Simulation summary

YCl4 [C2/m] by r2SCAN+rVV10 -> calculated minimum direct band gap 3.30 eV
Sr4OBr6 [P63mc] by HSE06 -> calculated minimum direct band gap 5.74 eV, calculated band gap including spin-orbit coupling 5.69 eV
Ca3PbTe4 [Cmmm] by HSE06 -> calculated minimum direct band gap 2.79 eV, calculated band gap including spin-orbit coupling 2.19 eV, calculated lowest direct energy gap with spin–orbit effects 2.23 eV
Tl3Sc3US8 [R-3m] by HSE06 -> calculated minimum direct band gap 2.10 eV